DFT results

With r2SCAN-D4//ωB97X-D3(BJ), we obtain for gaseous HfCl3(OMe) (name: trichloro(methoxo)hafnium) (remark: not checked against measurements) a first vertical ionization energy of 10.47 eV, an adiabatic ionization potential of 10.33 eV, an adiabatic electron affinity (EA_a) of 0.62 eV and an anion vertical electron detachment energy (VEDE) of 2.12 eV.
Calculations on methoxo(methyl)bis(methylcyclopentadienyl)hafnium adsorbed on a full inhibitor layer of acetic acid (bound by AcOH + OH* → C2H3O2* + H2O; 6.7 per nm²) on amorphous HfO2 with 6.7 OH per nm² (1.19 nm² cell) with transition-state theory on r2SCAN+rVV10 (remark: not checked against measurements; one patch of a glass that a learned potential made; with estimated vibrations) yield an Arrhenius E_des for intact molecular desorption at 250 °C of 0.76 eV, a log10(A_des / s⁻¹) for molecular desorption at 250 °C of 18.8, a log10 of the molecular desorption rate constant in s⁻¹ at 150 °C of 9.6, a log10 of the molecular desorption rate constant in s⁻¹ at 250 °C of 11.4 and a log10 of the molecular desorption rate constant in s⁻¹ at 350 °C of 12.6.
Calculations on a Zn atom (bonded to 4 O; 3.72 Å from the defect) at interstitial H (charge -1; as a hydroxyl; nearest metals Zn at 2.4 Å, Ga at 2.6 Å, In at 2.6 Å, In at 2.7 Å and Ga at 2.9 Å) in low-density a-InGaZnO4 model with ρ = 5.24 g·cm⁻³ with HSE06 on r2SCAN geometries (remark: such values missed their lab check; a learned potential made the glass; metals trap two of the electrons, and in HSE06 such forms are almost never as stable as charge +1) yield an electric quadrupole interaction constant C_Q(⁶⁷Zn) of 25.9 MHz.
With PBE0-D3(BJ)/SMD//B3LYP-D4 with 12 explicit outer waters, we obtain for the reaction [Mn(H2O)6]²⁺ + NH2OH ⇌ [Mn(NH2OH)(H2O)5]²⁺ + H2O in aqueous solution (ligand, in any protonation state: hydroxylamine) (remark: the same calculation in ωB97M-V/SMD missed its lab check; the method's mean absolute error on like measurements is 2.2 log units) a log10 of the association constant at 25 °C of 3.2.
With r2SCAN with HSE06 band edges, we obtain for W in an interstitial position (W_i) in zinc-blende AlP (space group No. 216) (best-case growth conditions for incorporation, μ_W = 0 eV with the elemental standard state as zero) (remark: a lower state may be missing; the defect may not keep this charge in a larger cell; an unsure finite-size correction; not checked against measurements) a formation energy E_f of the defect with charge +4 for a Fermi level at the top of the valence band of 2.70 eV.
With PBEsol ΔSCF on r2SCAN geometries, we obtain for the Al–C complex (AlZr–CO) in ordered Hf0.5Zr0.5O2 (space group No. 7) (polar orthorhombic phase, Hf and Zr in alternate (001) planes, charge +3, on the O site with 2 Zr at 2.04 to 2.16 Å and 1 Hf at 2.13 Å, atom: C with 2 O at 1.29 to 1.31 Å and 1 Al at 1.96 Å, part of the defect) (remark: such values missed their lab check; less sure, as charge may have moved towards the hole) a C 1s core-level shift with respect to C_O in the -2 charge state of 7.91 eV.
Calculations on the reaction N-H* + SiH2(NEt2)2 → N-SiH2(NEt2)* + HNEt2 (SiH2(NEt2)2 = bis(diethylamino)silane) on a-Si3N4 with 4.3 NH2/nm² and 4.3 NH/nm² (2.33 nm² surface unit cell) with r2SCAN+rVV10 (remark: one patch of a glass that a learned potential made; the slab has a lower form) yield a Bader partial charge on the reacting H atom in the transition-state structure of 0.47 e and a Bader partial charge on the reacting Si atom in the transition-state structure of 3.00 e.
With PBEsol ΔSCF on r2SCAN+rVV10 geometries, we obtain for a Si atom (bonded to 3 H and N) of intact adsorbed SiH3(NEt2) on pristine p(2×2)-reconstructed Si(100) with buckled dimers (adsorption density 0.85 nm⁻²) (remark: its lab check passed, but had no case like this; at best metastable, as a reacted form is lower) a Si 2p3/2 BE (vs. E_vac of the adsorbate-free surface, one-point calibration to experiment) of 106.06 eV and a XPS chemical shift of Si 2p3/2 from the substrate component of 1.72 eV.
Calculations on Cu4Hf3Ge2 (space group No. 189) (DFT-r2SCAN optimised crystal structure) with PBEsol + Boltzmann transport with a constant relaxation time (remark: the same calculation in r2SCAN missed its lab check on Hall coefficients for a constant mean free path) yield a normal Hall coefficient at 295 K (low field along a, negative for n-type conduction) of -3.97 ×10⁻¹⁰ m³/C, a low-field ordinary Hall coefficient R_H at 295 K for B ∥ c of 0.807 ×10⁻¹⁰ m³/C and an orientation-averaged normal Hall coefficient at 295 K (low field, negative for n-type conduction) of -2.38 ×10⁻¹⁰ m³/C.
With r2SCAN+rVV10//PBE0-D3(BJ), we obtain for the gas-phase reaction Mo(CH2CHCHCH2)3 → Mo(CH2CHCHCH2)2 + CH2CHCHCH2 (remark: not checked against measurements; a ground state's spin is unsure) a Δ_rH(298 K) of 166.6 kJ/mol.
Calculations on an O atom (bonded to 2 Hf at 1.90 to 1.94 Å with an angle of 159°; 1.0 Å into the amorphous HfO2 from the SiO2/HfO2 interface nearest the channel's lower face) in a stack of HfO2/nitrided-SiO2 gate stack on Si(001) with PBEsol ΔSCF on HSE06 geometries (remark: atoms' shifts narrowly missed their lab check; one small model of the interface; a final state kept from drawing electrons into an empty level; includes this model's interface dipole) yield an O 1s CLS (ref. mean BE inside a-SiO2 on the upper channel surface) of -1.51 eV, a ΔE_init(O 1s) relative to the mean binding energy inside the a-SiO2 on the channel's upper face of -0.43 eV and a final-state contribution to the O 1s core-level shift relative to the mean line inside the amorphous SiO2 on the upper face of the channel of -1.08 eV.
With DFT-LDA, we obtain for antipolar orthorhombic (Pbca) HfO2 with La on 6.25% of the cation sites and compensating vacancies on 1.56% of the O sites, with the dopants filling adjacent cation planes in turn, normal to the polar phase's c axis (σ = 0, Hf30La2O63 supercell) (remark: not checked against measurements) a relative energy (polar Pca2_1 phase = 0) of -15.8 meV per formula unit.
With scalar-relativistic r2SCAN, we obtain for an isolated pair of neutral Cr and Pb atoms (lowest electronic state found, the interaction energy over the bare nuclei's repulsion) (remark: not checked against measurements; lacks spin-orbit coupling, which matters here) a Coulomb screening function at an internuclear distance of 1.6 Å of 0.000906, a Coulomb screening function at an internuclear distance of 1.8 Å of 0.000395, a Coulomb screening function at an internuclear distance of 2 Å of 0.000133, a Coulomb screening function at an internuclear distance of 2.2 Å of 4.15e-06 and a Coulomb screening function at an internuclear distance of 2.4 Å of -6.76e-05.
With harmonic transition-state theory on r2SCAN+rVV10//rev-vdW-DF2, we obtain for *CH3C(O)O → *CH2C(O)O + *H over Ru(0001) (remark: the same calculation in rev-vdW-DF2 missed its lab check on barriers) a log10 k_f(200 °C) in s⁻¹ of 5.6, a log10 k_f(300 °C) in s⁻¹ of 6.7, a log10 k_f(400 °C) in s⁻¹ of 7.5 and a 300 °C reverse rate constant per site at unit coverages, log10(k/s⁻¹) of 6.2.
With r2SCAN+rVV10, we obtain for wurtzite ZnO(10-10) with 6.0 H/nm² adsorbed on the bare surface (surface unit cell of 1.34 nm²) an initial mean Bader charge of surface Zn later bonded to 1 added H of 1.24 e, a post-modification mean Bader charge of surface Zn bound to 1 added H of 1.05 e, a mean Zn–O back-bond length before modification, for back bonds that stay intact, surface Zn bonded to 1 of the added H of 1.888 Å and a d_bb(Zn–O), mean over intact back bonds, after modification, surface Zn bonded to 1 added H of 2.036 Å.
Calculations on an O atom (bonded to 3 In; to 4 In without the defect; 2.74 Å from the defect) at an O vacancy holding two H (charge 0; as two H on metals; the missing O was bonded to 4 In; nearest metals In at 2.1 Å, In at 2.1 Å, In at 2.3 Å, In at 2.5 Å and In at 3.5 Å) in amorphous In-Zn oxide (In:Zn = 1:1) with DFT (r2SCAN) (remark: such values missed their lab check; a learned potential made the glass; includes a lasting rearrangement of the glass) yield an oxygen-17 quadrupolar coupling C_Q of 4.84 MHz and an electric field gradient asymmetry parameter of 0.32.
With HSE06 on r2SCAN geometries, we obtain for an O atom (bonded to 2 In and 2 Zn at 1.94 to 2.40 Å) in amorphous InZnO_x (In/Zn = 1/3) (pristine structure from quench run 2) (remark: such values missed their lab check; a learned potential made the glass; the sign means little, as η is near 1) an oxygen-17 quadrupolar coupling C_Q of -1.41 MHz.
With DFT (r2SCAN), we obtain for an In atom (bonded to 5 O; 2.12 Å from the defect) at an O vacancy holding one H (charge +1; as H on metal; the missing O was bonded to 4 In; nearest metals In at 2.0 Å, In at 2.1 Å, In at 2.2 Å, In at 2.8 Å and In at 3.7 Å) in amorphous oxide with a metal composition of In:Ga:Zn = 4:1:1 (remark: not checked against measurements; a learned potential made the glass; without the cell's charged background, about 0.2 eV higher per unit of positive charge; with the core hole its sign may differ) an In 1s binding energy shift without final-state effects, relative to the In average in the defect-free film of 0.31 eV and a ΔE_B(In 1s, initial state) with respect to the same site in the defect-free cell of -0.03 eV.
Calculations on the reaction Ti(C6H6)* → Ti(cyclo[CCHCHCHCHCH])* + H* on Al-terminated γ-TiAl(110) with harmonic transition-state theory on r2SCAN+rVV10//rev-vdW-DF2 (remark: the same calculation in rev-vdW-DF2 missed its lab check on barriers; the slab's lower magnetic state isn't used) yield a 300 °C reverse rate constant per site at unit coverages, log10(k/s⁻¹) of 0.3.
Calculations on the reaction O-H* + HfCl4 → O-HfCl3* + HCl on TiN(111) + 1 ML O (next-layer N sites) + 1/3 ML H (on O) (at a gas pressure of 10 Pa, in a 0.93 nm² simulation cell) with transition-state theory on optB88-vdW//r2SCAN+rVV10 (remark: not checked against measurements; other bonds change too) yield a −k_B d ln k_des/d(1/T) of the gaseous product at 250 °C of 0.22 eV and a log10 of the rate coefficient for desorption of the gaseous product in s⁻¹ at 250 °C of 12.3.
Calculations on SiH2OC(CH3)(CHC(CH3)(O))* → acac* + SiH2* on Rh(111) (acac: acetylacetonate) with harmonic transition-state theory on rev-vdW-DF2 (remark: this method missed its lab check on barriers; a bond is so stretched that an adsorbate may be little more than its pieces; only an estimate, as no saddle converged; a reactant or product has no intact minimum) yield a 300 °C reverse rate constant per site at unit coverages, log10(k/s⁻¹) of 5.8.
With hybrid DFT (HSE06), we obtain for As in an interstitial position (As_i) in ZnSe (remark: a lower state may be missing; the guest may have taken a host atom's site; the host's gap may be too narrow; this method missed its lab check) a (3+/1+) level relative to the valence band maximum of 0.32 eV and a (3+/1+) level's depth below the conduction band minimum of 2.10 eV.
With ωB97X-D3(BJ), we obtain for gaseous NsBu2⁻ (singlet, anion of: di-sec-butylaminyl radical) a shortest distance between bonded carbon and hydrogen atoms of 1.101 Å, a longest C-H bond of 1.130 Å, a C-C bond length (min.) of 1.526 Å, a greatest internuclear distance between two C atoms bonded to each other of 1.552 Å and a C-N bond distance of 1.427 Å.
Calculations on an N vacancy near the Si3N4/polar-GaN interfaces (1.4 Å deep in a-Si3N4 on N-face GaN (000-1), interface 2, 3 Si neighbours) with DFT (r2SCAN) (remark: one site in one model; not converged with the cell's size; the same calculation in HSE06 missed its lab check) yield a defect transition level (+1/-1) above E_V of GaN of 2.13 eV.